Relaxed structures from a DFT study of the gas-phase protolysis W((CH3)3CN)2(N(CH3)2)2 + HI → W((CH3)3CN)2(N(CH3)2)I + HN(CH3)2

They can include metastable forms and fragments. Learned potentials proposed many of the starting structures.

A free molecule (10 C, 24 H, 1 I, 3 N and 1 W atoms, singlet), relaxed in ωB97X-D3(BJ):
39
pbc="F F F"
W 0.825 -1.128 -0.069
C -2.521 -2.044 2.093
H -2.811 -2.737 1.288
H -3.42 -1.789 2.677
H -1.808 -2.561 2.753
C -1.879 -0.779 1.504
C -1.456 0.175 2.629
H -0.723 -0.315 3.288
H -0.99 1.079 2.209
H -2.326 0.479 3.234
C -2.85 -0.083 0.54
H -2.379 0.808 0.098
H -3.133 -0.764 -0.277
H -3.766 0.228 1.069
N -0.709 -1.179 0.759
C 2.703 2.349 -1.152
H 2.363 2.112 -2.173
H 3.653 1.824 -0.973
H 2.883 3.434 -1.089
C 1.65 1.911 -0.124
C 0.312 2.608 -0.401
H 0.423 3.702 -0.341
H -0.443 2.293 0.334
H -0.056 2.347 -1.405
C 2.135 2.216 1.3
H 3.073 1.679 1.508
H 1.385 1.891 2.037
H 2.311 3.296 1.429
N 1.469 0.483 -0.243
C 1.314 -1.409 -3.012
H 2.11 -0.715 -2.714
H 1.777 -2.266 -3.533
H 0.644 -0.894 -3.726
N 0.573 -1.867 -1.845
C -0.507 -2.781 -2.188
H -1.222 -2.3 -2.881
H -0.104 -3.683 -2.682
H -1.048 -3.092 -1.286
I 2.55 -2.525 1.364

The products' complex (12 C, 31 H, 1 I, 4 N and 1 W atoms, singlet), relaxed in ωB97X-D3(BJ):
49
pbc="F F F"
W 0.867 -0.685 -0.256
C -0.357 2.855 0.222
H -0.123 2.698 1.285
H -1.249 2.261 -0.026
H -0.595 3.921 0.076
C 0.821 2.434 -0.667
C 2.069 3.264 -0.333
H 2.922 2.93 -0.942
H 1.891 4.333 -0.531
H 2.343 3.153 0.728
C 0.442 2.628 -2.144
H 1.293 2.389 -2.798
H -0.394 1.964 -2.411
H 0.142 3.672 -2.333
N 1.121 1.036 -0.466
C -2.891 -0.563 -0.524
H -3.975 -0.553 -0.327
H -2.701 -1.185 -1.412
H -2.563 0.461 -0.755
C -2.119 -1.109 0.687
C -2.357 -0.208 1.908
H -3.431 -0.162 2.152
H -1.825 -0.597 2.79
H -2.001 0.813 1.707
C -2.567 -2.545 0.999
H -3.639 -2.576 1.252
H -2.395 -3.198 0.13
H -1.996 -2.951 1.848
N -0.715 -1.127 0.356
C -0.068 -2.438 -2.5
H 0.646 -3.282 -2.577
H -0.819 -2.701 -1.745
H -0.568 -2.328 -3.481
N 0.605 -1.208 -2.134
C 1.492 -0.748 -3.185
H 2.296 -1.483 -3.381
H 1.97 0.197 -2.897
H 0.93 -0.593 -4.126
C 1.274 -1.846 2.696
H 0.185 -1.821 2.824
H 1.544 -2.755 2.144
H 1.763 -1.858 3.685
N 1.685 -0.662 1.919
C 1.381 0.578 2.651
H 1.811 1.43 2.113
H 0.292 0.707 2.698
H 1.785 0.541 3.677
I 3.089 -2.362 -0.38
H 2.692 -0.722 1.783
